r2SCAN gives TiAlC2 (P3m1) (fixed WAlC2 cell) (remark: doubtful: two programs disagree under PBEsol) a ρ0λ within the basal plane of 23.73 10⁻¹⁶ Ω m² and a ρλ along the c-axis of 21.48 10⁻¹⁶ Ω m².
r2SCAN gives Rb2NaAsBr2Cl4 (I4/mmm) (fixed Cs2NaAsBr2Cl4 cell) a calculated smallest direct gap of 3.304 eV.
MACE-MPA-0 (machine-learned potential) gives Fe4Ag5 (I4/mmm) (fixed Fe4Pt5 cell) (remark: without LO-TO splitting) a maximum zone-center phonon frequency (no LO-TO splitting) of 202 cm-1.
PBEsol predicts that Na3AuO (Pm-3m) (+1% (001) biaxial strain) has a total energy per atom referenced to zero strain of 0.852 meV/atom and a mean in-plane normal stress in the tension-positive convention of 0.737 GPa.
PBEsol gives B20 PdAl an electronic density of states near the Fermi level (within about 0.2 eV) of 0.266 states/eV per atom.
r2SCAN+SOC predicts that LaRh2In3 (P6/mmm) has an electronic density of states near the Fermi level (within about 0.4 eV) of 0.695 states/eV per atom.
PBEsol gives EuGe2-type CaSi2 a Debye temperature derived from elastic moduli of 447.4 K.
LDA predicts that Ta2InC (R3m) has a V/N of 15 Å^3/atom.
HSE06 gives sphalerite (ZnS) (+2% (110) biaxial strain) a calculated smallest direct gap of 3.131 eV. Experimentally, unstrained ZnS (sphalerite, F-43m) has a band gap of 3.6 eV (at Γ).
PET-MAD-S 1.6 (machine-learned potential) gives Cd4S3Se (I4/mmm) a V/N of 21 Å^3/atom.
PBEsol predicts that Ba4PI2Br3 (Cm) has a Debye temperature derived from elastic moduli of 135.6 K.
PBEsol gives BaGa2Te4 (P4/nbm) a heat of formation of -0.8 eV per atom.